Calculated properties

formula, case, method, remark, result
amorphous InGaZnO4, "O atom (bonded to 2 In and 1 Zn; 3.72 Å from the defect) at an O vacancy holding two H (charge +2; as one H on metal and a hydroxyl; the missing O was bonded to 3 In; nearest metals In at 2.0 Å, In at 2.1 Å, In at 2.3 Å, Zn at 3.1 Å and In at 3.2 Å)", r2SCAN, such values missed their lab check; a learned potential made the glass, quadrupole coupling C_Q of ¹⁷O 3.25 MHz; field-gradient asymmetry η 0.18
amorphous phase of In-Ga-Zn-O with 4:2:3 cation stoichiometry, "O atom (bonded to 3 In and 1 Zn at 2.01 to 2.24 Å), undefected host, quenched structure no. 5", LAK on r2SCAN geometries, such values missed their lab check; a learned potential made the glass, quadrupole coupling C_Q of ¹⁷O 1.81 MHz
amorphous InZnO_x (In/Zn = 1/1), "O atom (neighbours In at 2.09 Å (which has 6 O), In at 2.14 Å (6 O), In at 2.23 Å (5 O); 2.82 Å from the defect) at interstitial H (charge -1; as H on metal; nearest metals Zn at 1.7 Å, In at 1.9 Å, Zn at 2.5 Å, Zn at 3.2 Å and In at 3.3 Å)", LAK on r2SCAN geometries, such values missed their lab check; a learned potential made the glass; usually not the lowest form at this charge, quadrupole coupling C_Q of ¹⁷O 3.81 MHz; field-gradient asymmetry η 0.23
amorphous phase of In-Ga-Zn-O with 10:1:1 cation stoichiometry, "O atom (bonded to 3 In at 2.06 to 2.19 Å), undefected host, quenched structure no. 2", HSE06 on r2SCAN geometries, such values missed their lab check; a learned potential made the glass, quadrupole coupling C_Q of ¹⁷O 6.13 MHz